First-principles data

According to HSE06-D3(BJ)//r2SCAN+rVV10, the reaction Zn* + 2 F* + SiI4(g) → Zn vacancy + ZnFI(g) + SiFI3(g) at a top Zn atom (originally bonded to 4 F and 1 O) on fluorinated wurtzite ZnO (10-10) surface with an F coverage of 11.9 nm⁻² (1.34 nm² cell) (remark: r2SCAN+rVV10 missed its lab check on which materials etch; the surface is metastable, as it has a lower form) has a net reaction energy per atom removed of 1.18 eV. According to transition-state theory on r2SCAN+rVV10, bis(cyclopentadienyl)dimethylhafnium adsorbed on a full inhibitor layer of butylphosphonic acid (bound by BuPO3H2 + OH* → PC4H10O3* + H2O; 3.4 per nm²), less one molecule per cell, on amorphous SiO2 with 4.1 OH per nm² (1.45 nm² cell) (remark: not checked against measurements; one patch of a glass that a learned potential made; the slab has a lower form; with estimated vibrations) has an Arrhenius activation energy of molecular desorption at 250 °C of 0.68 eV, a log10(ν<sub>des</sub> / s⁻¹) for desorption of the intact molecule at 250 °C of 17.8, a log10 of the rate coefficient for molecular desorption in s⁻¹ at 150 °C of 9.6, a log10 of the rate coefficient for molecular desorption in s⁻¹ at 250 °C of 11.2 and a log10 of the rate coefficient for molecular desorption in s⁻¹ at 350 °C of 12.3. At the optB88-vdW on rev-vdW-DF2 geometries level, an ordered monolayer of the phosphonic acid C11H25O4P (R-PO(OH)2 → RPO3H* + ½ H2, R = 11-hydroxyundecyl) on unmodified tungsten (110) (4.72 molecules per nm², 1 per cell) (remark: not checked against measurements; noisy by about 0.05 eV) shows a Φ<sub>bare</sub> of 5.07 eV. According to HSE06, a carbon–oxygen defect pair (C<sub>Al</sub>–O<sub>i</sub>) in corundum (aluminum(III) oxide) (charge 0, spin 1/2, about C1 symmetry, nucleus: Al with 6 O at 1.80 to 2.02 Å, 1.86 Å from the atom with the most spin) (remark: this charge is never the stable one; the sign means little, as η is near 1) has a ²⁷Al C<sub>Q</sub> of 7.71 MHz and an asymmetry of the EFG tensor of 0.97. According to r2SCAN, a free-standing 0.69 nm thick (111) film of Al in Fm-3m (3 atomic layers, with 7.3 N atoms/nm² adsorbed in an ordered layer on the top face, 300 K, current along [10-1]) (remark: not checked against measurements) has a Sharvin conductance per unit width of 7.06 G₀/nm, a Sharvin conductance per unit area of 0.792 ×10¹⁵ S/m², a specific ballistic conductance (G/A) divided by its bulk value of 0.576, a conductivity ratio σ/σ<sub>bulk</sub> assuming equal, constant relaxation times of 0.374 and a ballistic conductance normalized to the clean-film value in the same crystallographic direction of 0.662. According to r2SCAN, a Zn atom (bonded to 4 O at 1.91 to 2.09 Å) in amorphous In-Ga-Zn oxide (In:Ga:Zn = 5:1:6) (defect-free, quenched sample 4) (remark: such values missed their lab check; a learned potential made the glass) has a zinc-67 quadrupolar coupling C_Q of 21.5 MHz and an asymmetry η<sub>Q</sub> of the quadrupole coupling tensor of 0.32. At the HISS level, a germanium-on-nitrogen substitution (Ge<sub>N</sub>) in wurtzite gallium mononitride (net spin 2 μB at charge +3 and 3 μB at charge +2) (remark: one charge is never the lowest (negative U); the same atoms are lower as another defect; the spin is unsure; this method missed its lab check) shows a charge-state transition level (+3/+2) referenced to the VBM of 0.56 eV and a charge-state transition level (+3/+2) under the CBM of 3.50 eV. According to ωB97M(2)//PBE0-D3(BJ), the gas-phase reaction CH3CH(CH3)CH(CH3)CH3 → CH3CH(CH3)CHCH3 + CH3 (remark: not checked against measurements) has a ΔH<sub>rxn</sub> at 298 K of 369.6 kJ mol⁻¹. According to HISS, near-interfacial V_O in an amorphous Al<sub>2</sub>O<sub>3</sub>/SiO<sub>2</sub> bilayer, both layers amorphous (4.1 Å into the amorphous Al2O3 from interface 2, at a site bonded to 3 Al) (remark: one site in one model; a metastable level in HSE06; includes a wider rearrangement of the stack; the carrier is trapped on other atoms nearby; the same calculation in HSE06 missed its lab check) has an ε(+1/0) − E<sub>VBM</sub>, a-Al<sub>2</sub>O<sub>3</sub> of 4.55 eV. At the r2SCAN on r2SCAN+rVV10 geometries level, a W atom (in Cl3W; bonded to 3 Cl, and to 3 Ru of the surface) of reacted WCl5 (split into Cl3W (on Ru) and 2 × Cl (on Ru)) on Ru(0001) (clean surface) (coverage 0.99 per nm²) (remark: other products may be lower) shows a Bader charge on W in the ground state of 1.43 e, a Bader atomic charge q(W) in the core-hole final state, hole charge counted of 0.99 e and a Bader electrons gained by the adsorbate upon core-hole creation (overestimates the charge transfer) of 1.30. According to LAK ΔSCF on r2SCAN geometries, an O atom (neighbours Zn at 1.93 Å (which has 4 O), Zn at 1.97 Å (4 O), In at 2.04 Å (5 O); 2.77 Å from the defect) at interstitial H (charge -1; as H on metal; nearest metals Zn at 1.6 Å, Zn at 2.0 Å, Zn at 2.5 Å, Zn at 2.7 Å and Zn at 3.1 Å) in amorphous In-Ga-Zn oxide (In:Ga:Zn = 1:1:4) (remark: not checked against measurements; a learned potential made the glass; usually not the lowest form at this charge; without the cell's charged background, about 0.2 eV higher per unit of positive charge) has an O 1s core-level binding energy shift relative to the O average in the defect-free film of -0.81 eV. At the HSE06 on r2SCAN geometries level, a Zn atom (bonded to 4 O at 1.96 to 2.08 Å) in amorphous In-Ga-Zn-O (In:Ga:Zn = 3:1:2) (defect-free, quenched sample 3) (remark: such values missed their lab check; a learned potential made the glass) shows a zinc-67 quadrupolar coupling C_Q of 16.9 MHz.